Calculated properties

We ran r2SCAN on Ti<sub>5</sub>PtSr<sub>6</sub>O<sub>18</sub> (space group P-3) and found that its mean atomic volume is 12 Å^3/atom.
We ran r2SCAN+rVV10 on the point defect V<sub>Ge</sub><sup>×</sup> in Ag<sub>2</sub>GeTeS<sub>2</sub> (space group Imm2) (Ge-rich growth conditions) and found that its formation energy E<sub>f</sub> is 2.2 eV.